Rh in Fm-3m, random distribution of Ar on the Rh sublattice, 2.9 per 100 lattice sites
functional: LDA on PBEsol geometries
density of states at the Fermi level: 1.3 states/(eV atom)

N at the Σ3(110) twist GB in bcc W, interstitial, 2.35 solute atoms per nm²
functional: PBEsol + Landauer transport
remark: the same calculation in r2SCAN missed its lab check on pure metals' clean boundaries; the functionals differ widely on the added resistance; may not be converged
change in specific resistance relative to the clean grain boundary: 0.030 fΩ m²
specific resistance: 1.38 fΩ m²
mean electron reflection probability: 55.1 %
Landauer–Büttiker conductance per unit area: 0.3980 ×10¹⁵ S/m²

a 5-atom Ag cluster on β-Si3N4(10-10) with 4.5 NH2 and 4.5 NH per nm², unreacted with the surface
functional: rev-vdW-DF2
remark: the same calculation in r2SCAN+rVV10 missed its lab check
E(heaped or upright) − E(flat-lying): 0.09 eV

monoclinic HfO2, Mg-Ti pair (Mg_{Hf}–Ti_{Hf}), net spin 1 μB at charge -1 and 0 μB at charge -2
functional: DD-r²SCAN
remark: one charge is never the lowest (negative U); the host also self-traps holes; such values missed their lab check
vertical absorption energy for exciting a valence band electron to the defect at charge -1: 3.04 eV

a single Ta adatom on monolayer 1T-HfS2
functional: r²SCAN+rVV10
minimum adatom–S distance in the ground-state adsorption geometry: 2.34 Å
perpendicular height over the clean surface's highest atom, in the most favorable site: 0.79 Å
net atomic charge from Bader analysis at the most stable site: 1.08 e
absolute Hirshfeld spin moment of the adatom at its most stable site: 0.43 μB

bare 4H-SiC(11-20), surface Si atom (bonded to 3 C, and to N of the adsorbate; 0.1 Å below the adsorbate-free surface's top heavy atom) beside reacted SiMe3(NMe2) (split into C4H12NSi (on C and Si) and CH3 (on Si)), coverage 0.93 per nm²
functional: r²SCAN on r²SCAN+rVV10 geometries
remark: other products may be lower
Bader charge on Si in the ground state: 2.81 e
QTAIM charge of Si in the presence of the core hole, including the hole's charge: 2.03 e

the aqueous cleavage of the B-O bond of [B(OH)3-OSiH3]⁻ (a cluster model of borosilicate glass) by HF, 3 further explicit waters, etchant at 1 mol/L, dissociative path
functional: ωB97M-V/SMD//B3LYP-D4
remark: this method missed its lab check
electronic energy change on forming the reactant complex from the isolated reactants: -56.6 kJ mol⁻¹
electronic energy of the first transition state relative to the separated reactants (B-O breaks): -37.6 kJ/mol
electronic energy of the intermediate relative to the separated reactants (with the bond broken and nothing in its place): -79.0 kJ/mol
relative electronic energy of TS2 (B–F bond forming, separated reactants = 0): -45.4 kJ mol⁻¹
E_elec(PC) rel. to isolated reactants: -69.0 kJ mol⁻¹

interstitial N atom in the subsurface layers of the Si/Ti-terminated TiSi(210) slab, axes b < c < a, 1.0 N atoms/nm², most stable site 2.15 to 4.3 Å deep
functional: rev-vdW-DF2
maximum host-atom displacement Δr_max: 0.23 Å
energy cost of distorting the host lattice: 0.61 eV